Computed values

## SiGe:Ga (F-43m, N_Ga = 8.7×10²⁰ cm⁻³, 3.7% of Si sites), ordered alloy, periodically repeated neutral dopants, lattice constants fixed at the undoped r2SCAN values, no SOC
DFT (r2SCAN) results
remark: not checked against measurements
dopant scattering strength for holes 0.43 eV from the band edge at scattering vector 0.65 Å⁻¹, as rms matrix element times cell volume: 48 eV Å³

## SiGe (F-43m) with Ga on 6.25% of the Si sites (1.5×10²¹ cm⁻³), ordered alloy, periodic array of neutral dopants, at the undoped r2SCAN lattice, no spin-orbit coupling
HSE06 on r2SCAN geometries results
remark: not checked against measurements
dopant scattering strength for holes 0.36 eV from the band edge at scattering vector 0.80 Å⁻¹, as rms matrix element times cell volume: 96 eV Å³